DFT results

Task: estimate the HSE06 result for Ca1 Ge2 Rh2 (100) (P4/nmm, No. 129) (t$_{film}$ = 4.2 Å).
Answer: WF 3.93 eV

Q: What does PBEsol+D3(BJ) give for the point defect Ga$_{\mathrm{i}}^{×}$ in B2 Ga2 O7 Sr1 (Cmcm, No. 63) (48-atom simulation cell)?
A: The net μ$_{spin}$ per cell is 1 μB and the max. atomic spin moment m$_{s}$ is 0.450 μB.

Task: estimate the SevenNet-0 (machine-learned potential) result for N3 Sc1 Zr2 (P$\bar{3}$m1, No. 164).
Answer: shear modulus (VRH average) 106.1 GPa, E$_{Hill}$ 278.3 GPa, second-order elastic constant C$_{11}$ 380.9 GPa, second-order elastic constant C$_{12}$ 171.7 GPa, second-order elastic constant C$_{13}$ 186.6 GPa and second-order elastic constant C$_{33}$ 360.9 GPa

Task: estimate the PBEsol result for Ag2 Br4 Hg1 (I$\bar{4}$2m, No. 121).
Answer: Debye temperature (elastic) 85.75 K

Q: What does r2SCAN give for Cu2 Ge1 S2 Te1 (100) (Imm2, No. 44) (t$_{film}$ = 5.9 Å)?
A: The mean distance to the closest neighbouring atom is 2.287 angstrom, the film thickness t from the outermost nuclear positions is 4.416 angstrom and the separation of the closest pair of atoms is 2.203 angstrom.

Q: What does r2SCAN+rVV10 give for Ac4 Mg2 N1 Ni2 O11 (Pm, No. 6) (two dopants in close proximity)?
A: The theoretical widest band gap in the vicinity of the Fermi level is 0.339 eV and the theoretical energy gap between occupied and unoccupied states is 0.000 eV.

Q: What does LDA give for Hf1 Si1 Ta1 (100) (P4/nmm, No. 129) (t$_{film}$ = 5.7 Å)?
A: The WF is 3.92 eV.

Task: estimate the HSE06 result for Se substituting for S (next to 4 Cd) in Cd4ZnS4Te (I-4m2) (1 in 12) (remark: doubtful: it includes the strain energy of another functional's geometry).
Answer: substitution energy 0.04 eV

Task: estimate the HSE06 result for ordered In$_{0.5}$Al$_{0.5}$Te (11$\bar{2}$0) (R3m, No. 160) (t$_{film}$ = 6.1 Å) (remark: doubtful: this k-mesh is coarse for a metal).
Answer: electron affinity χ 3.87 eV

Task: estimate the r2SCAN result for Ag4 Sc1 (110) (I4/m, No. 87) (t$_{film}$ = 4.6 Å).
Answer: surface energy 1.21 J m-2

Task: estimate the r2SCAN result for Fe2 Ir1 Zr3 (110) (P4/mmm, No. 123) (t$_{film}$ = 4.5 Å) (remark: doubtful).
Answer: magnetization M 0.36 μB/atom

Task: estimate the rMS-RPBEl result for Ba1 Pt1 Sr1 Zn1 (11$\bar{2}$0) (R3m, No. 160) (t$_{film}$ = 8.9 Å).
Answer: mean density of states in a window of roughly ±0.2 eV centred on E$_{F}$ 0.512 states/eV per atom

Task: estimate the HISS result for As2 Ca1 Co4 (100) (P4$_{2}$/mnm, No. 136) (t$_{film}$ = 14.4 Å).
Answer: WF 4.69 eV

Task: estimate the HSE06 result for Ni1 Pd5 (101) (P4/mmm, No. 123) (t$_{film}$ = 7.9 Å).
Answer: WF 4.56 eV

Q: What does PET-MAD-S 1.6 (machine-learned potential) give for PdSbF6 (Fm-3m)?
A: The bulk elastic modulus is 48 GPa.

Task: estimate the r2SCAN+rVV10 result for Ag substituting for Cu in Ti6RhCu (Fmmm) (1 in 4).
Answer: mean density of states in a window of roughly ±0.4 eV centred on E$_{F}$ 0.995 states/eV per atom

Task: estimate the HSE06 result for B4 Mn3 (100) (Immm, No. 71) (t$_{film}$ = 4.4 Å).
Answer: theoretical electronic band gap 0.00 eV
In the lab, bulk B4 Mn3 (Immm) shows a band gap of 0 eV (metallic, no gap).

Q: What does PBEsol give for N4 O2 Sc1 Ta2 Y1 (Cm, No. 8)?
A: The calculated density is 8.162 g/cm³, the mean distance to the closest neighbouring atom is 2.052 angstrom, the unit-cell edge length a is 7.825 angstrom, the lattice constant b is 7.721 angstrom, the length of lattice vector c is 5.489 angstrom and the conventional unit-cell parameter β is 134.2 °.

Task: estimate the PBEsol result for the point defect P$_{\mathrm{N}}$ (site 3 of 4) in C2 N4 Ta3 W3 (P3m1, No. 156) (1 in every 16 substituted).
Answer: mean density of states in a window of roughly ±0.4 eV centred on E$_{F}$ 0.181 states/eV per atom

Q: What does PBEsol give for Ag1 Cu2 In2 Ni1 (11$\bar{2}$0) (P3m1, No. 156) (t$_{film}$ = 8.8 Å)?
A: The WF is 4.48 eV.

Task: estimate the PET-OMAD-S (machine-learned potential) result for Cd8 La2 Li1 Zn1 (Pmm2, No. 25).
Answer: Debye temperature (elastic) 190.8 K

Task: estimate the PBEsol+DMFT result for Fe1 Pt2 W1 (110) (P4/mmm, No. 123) (t$_{film}$ = 5.8 Å).
Answer: largest persistent d-electron local moment in the paramagnet 2.868 μB and largest equal-time local magnetic moment of any d shell 2.975 μB

Task: estimate the OFR2 result for Al1 Ru2 W1 (110) (P4/mmm, No. 123) (t$_{film}$ = 8.4 Å).
Answer: WF 4.80 eV

Task: estimate the r2SCAN result for Ca2 N5 W2 (110) (C2/m, No. 12) (t$_{film}$ = 14.0 Å).
Answer: surface energy 1.26 J m-2